Computed values

| Compound | Symmetry | Method | Remark | Volume [Å³/atom] |
|---|---|---|---|---|
| ZrTi6SnSi3 | #160 | PET-OMAD-S (machine-learned potential) | - | 16.2 |
| LaNi2Al5 | #71 | MACE-MPA-0 (machine-learned potential) | - | 17.2 |
| TiVN | #65 | PBEsol | - | 11.2 |
| CsKS2 | #44 | MACE-MPA-0 (machine-learned potential) | doubtful: it relaxed to a cell whose proportions differ from the given one's by over 8% | 39.4 |